DFT results

crystal  space group  case  functional  work function φ [eV]  experiment
RhCo2  P-3m1  (10-10) surface, 6.8 Å film  DFT (PBE)  4.60  -
B31 nickel monosilicide(001) surface  -  8.3 Å film  optB88-vdW  4.64  NiSi (Pnma): work function 4.7 eV
CaMoS<sub>2</sub>Cl(100) surface  I-4m2, No. 119  5.7 Å film  DFT (PBE)  4.30  -
YRuBi  F-43m  (110) surface, 9.4 Å film  DFT (PBE)  3.55  -
rock-salt TiN  Fm-3m  (001) surface, 8.5 Å film  r2SCAN meta-GGA  2.64  TiN (Fm-3m): work function 4.5 eV (approximate value)
HfZrC<sub>2</sub>(110) surface  P4/mmm, No. 123  4.7 Å film  PW91  2.83  -
TaNbN<sub>2</sub>(10-10) surface  P-3m1, No. 164  5.0 Å film  DFT (PBEsol)  4.45  -
WMoN<sub>2</sub>(10-10) surface  P-3m1, No. 164  9.8 Å film  r2SCAN meta-GGA  4.29  -